AM05 gives rhombohedral BiBaO3 in R-3, rhombohedral a mean density of states in a window of roughly ±0.4 eV centred on EF of 0.121 states/eV per atom.
r²SCAN predicts that Ce4Mn4SiGe3 in I4mm (at 5 GPa) has a mean density of states in a window of roughly ±0.4 eV centred on EF of 1.614 states/eV per atom.
PBEsol+SOC predicts that trigonal In2Sc3ErN6 in P3m1, trigonal has a mean density of states in a window of roughly ±0.4 eV centred on EF of 0.416 states/eV per atom, a highest spin moment of any atom of 2.648 μ_B and a maximum on-site orbital magnetic moment (absolute value) of 3.793 μ_B.
HSE12s predicts that tetragonal PtBaSi3 in I4mm, tetragonal has a mean density of states in a window of roughly ±0.4 eV centred on EF of 0.286 states/eV per atom and a Γ-point frequency of the computational cell's topmost phonon branch of 352.1 cm^-1.
r2SCAN+D3(BJ)-ATM predicts that monoclinic GaSc in P21/m, monoclinic has a mean density of states in a window of roughly ±0.4 eV centred on EF of 0.694 states/eV per atom.
HSE06 gives hexagonal Ti5HfN6 in P-6m2, hexagonal a mean density of states in a window of roughly ±0.4 eV centred on EF of 0.252 states/eV per atom.
PBEsol predicts that cubic Si3As4 in Fd-3m, cubic has a mean density of states in a window of roughly ±0.4 eV centred on EF of 0.437 states/eV per atom.
r2SCAN+SOC predicts that monoclinic Bi2Pd8PtNi in C2/m, monoclinic (under 3 GPa) has a mean density of states in a window of roughly ±0.4 eV centred on EF of 0.809 states/eV per atom.
PBEsol gives SrPtSb-type PtBaAs a mean density of states in a window of roughly ±0.4 eV centred on EF of 0.654 states/eV per atom and a Γ-point frequency of the computational cell's topmost phonon branch of 214.3 cm^-1.
OFR2 gives orthorhombic GaZn2Ni6Hf3 in Immm, orthorhombic a mean density of states in a window of roughly ±0.4 eV centred on EF of 0.664 states/eV per atom.
rSCAN predicts that hexagonal Nb5TaC6 in P-6, hexagonal has a mean density of states in a window of roughly ±0.4 eV centred on EF of 0.491 states/eV per atom.
HSE06 predicts that orthorhombic AlZn2 in Cmcm, orthorhombic has a mean density of states in a window of roughly ±0.4 eV centred on EF of 0.230 states/eV per atom.
AM05 predicts that tetragonal BiPb2Au2Sb in P-4m2, tetragonal (remark: doubtful) has a mean density of states in a window of roughly ±0.4 eV centred on EF of 0.343 states/eV per atom.
r²SCAN predicts that tetragonal PdCoZr4 in I422, tetragonal has a mean density of states in a window of roughly ±0.4 eV centred on EF of 1.206 states/eV per atom and a Γ-point frequency of the computational cell's topmost phonon branch of 205.9 cm^-1.
LDA gives cubic SnSTe in F-43m, cubic a mean density of states in a window of roughly ±0.4 eV centred on EF of 0.350 states/eV per atom.
TPSS gives monoclinic Sc6AsP2S3 in C2/m, monoclinic a mean density of states in a window of roughly ±0.4 eV centred on EF of 0.385 states/eV per atom.
r2SCAN+rVV10 gives B2 AlCo in Pm-3m, cubic a mean density of states in a window of roughly ±0.4 eV centred on EF of 0.454 states/eV per atom.
LDA gives orthorhombic Au8NbTa in Cmmm, orthorhombic a mean density of states in a window of roughly ±0.4 eV centred on EF of 0.473 states/eV per atom.
r²SCAN gives monoclinic PbSnCu4Te6 in Cm, monoclinic a mean density of states in a window of roughly ±0.4 eV centred on EF of 0.351 states/eV per atom, a Γ-point frequency of the computational cell's topmost phonon branch of 177.6 cm^-1 and a Cu2SnTe3–Cu2PbTe3 mixing energy (Imm2 endmembers as reference) of -1.321 meV atom⁻¹.
HSEsol predicts that 1T-NbS2 in P-3m1 has a mean density of states in a window of roughly ±0.4 eV centred on EF of 0.437 states/eV per atom.
PBEsol predicts that Y2CS in R-3m has a mean density of states in a window of roughly ±0.4 eV centred on EF of 0.196 states/eV per atom.
r2SCAN+D3(BJ) gives As2SO in P-1 a mean density of states in a window of roughly ±0.4 eV centred on EF of 0.095 states/eV per atom, a G_VRH of 13.89 GPa, a VRH-averaged elastic modulus E of 34.20 GPa, a Γ-point frequency of the computational cell's topmost phonon branch of 629.0 cm^-1 and a Poisson's ratio (Voigt–Reuss–Hill average) of 0.231.
r²SCAN predicts that orthorhombic Co4Lu2GdLaSi4 in Imm2, orthorhombic has a mean density of states in a window of roughly ±0.4 eV centred on EF of 0.521 states/eV per atom, a spin polarisation of the electronic states near the Fermi level of 0.81 %, a G_VRH of 49.93 GPa, a VRH-averaged elastic modulus E of 122.2 GPa, a Γ-point frequency of the computational cell's topmost phonon branch of 395.0 cm^-1 and a highest spin moment of any atom of 7.148 μ_B.
r2SCAN-L predicts that trigonal TiWSe3Te in P3m1, trigonal (biaxially strained by -1.5% in the (0001) plane) has a mean density of states in a window of roughly ±0.4 eV centred on EF of 0.427 states/eV per atom.
MS-B86bl predicts that orthorhombic WMoN in Pmmn, orthorhombic has a mean density of states in a window of roughly ±0.4 eV centred on EF of 0.351 states/eV per atom and a Mo2N–W2N mixing energy (Pmmn endmembers as reference) of 15.45 meV atom⁻¹.
WC gives trigonal Ni9PtMn2 in P-3m1, trigonal a mean density of states in a window of roughly ±0.4 eV centred on EF of 1.238 states/eV per atom, a spin polarisation of the electronic states near the Fermi level of -26.15 % and a highest spin moment of any atom of 3.460 μ_B.
r2SCAN+SOC gives tetragonal Zr2P in P4/nmm, tetragonal a mean density of states in a window of roughly ±0.4 eV centred on EF of 0.545 states/eV per atom.
PBEsol gives triclinic Mo8W2NbTa in P-1, triclinic a mean density of states in a window of roughly ±0.4 eV centred on EF of 0.515 states/eV per atom, a G_VRH of 124.8 GPa, a VRH-averaged elastic modulus E of 324.9 GPa, a Γ-point frequency of the computational cell's topmost phonon branch of 274.9 cm^-1, a NbWMo4–TaWMo4 mixing energy (C2/m endmembers as reference) of 0.163 meV atom⁻¹ and a Poisson's ratio (Voigt–Reuss–Hill average) of 0.302.
LDA predicts that monoclinic Cu5Co in C2/m, monoclinic has a mean density of states in a window of roughly ±0.4 eV centred on EF of 0.805 states/eV per atom, a spin polarisation of the electronic states near the Fermi level of -52.55 % and a highest spin moment of any atom of 1.225 μ_B.
HSE06 gives tetragonal HgMgSe2 in P4/mmm, tetragonal a mean density of states in a window of roughly ±0.4 eV centred on EF of 0.182 states/eV per atom, a Γ-point frequency of the computational cell's topmost phonon branch of 171.8 cm^-1 and a MgSe–HgSe mixing energy (Fm-3m endmembers as reference) of 33.76 meV atom⁻¹.
r²SCAN gives orthorhombic CuPtSr2P2 in Amm2, orthorhombic (remark: doubtful) a mean density of states in a window of roughly ±0.4 eV centred on EF of 0.252 states/eV per atom.
optB86b-vdW gives tetragonal In6TiHfSc4 in I4/mmm, tetragonal a mean density of states in a window of roughly ±0.4 eV centred on EF of 0.911 states/eV per atom and a highest spin moment of any atom of 0.000 μ_B.